Computed values

At the PBEsol level, Nb16FeCo15Si16 (I-43m) (remark: doubtful) shows a highest spin magnetic moment among all atomic sites of 0.047 μ_B. At the PBEsol level, MnBi2GeS6 (#146) (remark: not the ground state) shows a highest spin magnetic moment among all atomic sites of 2.718 μ_B. At the LDA level, neutral In_As (next to 4 Ga) in In4Ga2P3As3 (#115) (supercell size: 24 atoms) shows a highest spin magnetic moment among all atomic sites of 0.020 μ_B. According to HISS, LiMn3S4F2 (#164) has a highest spin magnetic moment among all atomic sites of 4.340 μ_B. At the PBEsol level, the (11-20) face of Cs2NaMnH6 (#164) (9.3 Å thick film) shows a highest spin magnetic moment among all atomic sites of 1.787 μ_B. According to HISS, Re_Ge in lithium niobate-type ZnGeO3 (1-in-8 replacement) (remark: doubtful: differences from other cells or methods may come from unequal k-meshes, smearings or other settings) has a highest spin magnetic moment among all atomic sites of 1.788 μ_B. According to r²SCAN, La2ZnCrO6 (R-3) has a highest spin magnetic moment among all atomic sites of 1.828 μ_B. According to r2SCAN+rVV10, Cr_Ta in Ta2O5 (#59) (Cr doping level: 25%) (remark: doubtful: differences from other cells or methods may come from unequal k-meshes, smearings or other settings) has a highest spin magnetic moment among all atomic sites of 0.892 μ_B. According to HSE06, Rb2MoWCl12 (#166) has a highest spin magnetic moment among all atomic sites of 0.891 μ_B. According to HSEsol, a film with its surfaces parallel to the (11-20) planes of Ti2GaN (~9 Å thick, indexed on the ordered crystal's axes, outermost Ti replaced by Hf) has a highest spin magnetic moment among all atomic sites of 0.086 μ_B. At the r2SCAN+D3(BJ)-ATM level, the (110) surface of HfMoO4 (I41/amd) (7.0 Å film) shows a highest spin magnetic moment among all atomic sites of 1.344 μ_B. According to N12, K2BaCuN6O12 (#69) has a highest spin magnetic moment among all atomic sites of 0.437 μ_B. According to r2SCAN-L, H2MnPCO6 (#12) has a highest spin magnetic moment among all atomic sites of 4.590 μ_B. According to HSE06, Te_I (site 2 of 4) in MoI3 (#59) (1-in-24 replacement) (remark: doubtful: the cell may not be fully relaxed) has a highest spin magnetic moment among all atomic sites of 2.375 μ_B. According to r2SCAN+rVV10, In2CrAlO6 (R3) has a highest spin magnetic moment among all atomic sites of 2.557 μ_B. At the r2SCAN+rVV10 level, MnS2 (#166) shows a highest spin magnetic moment among all atomic sites of 3.107 μ_B and an orbital contribution to the magnetic moment of the most magnetic element of 0.003 μ_B. As measured, MnS2 (Pa-3) has an ordered moment of 5 μB (for Mn, 4.2 K).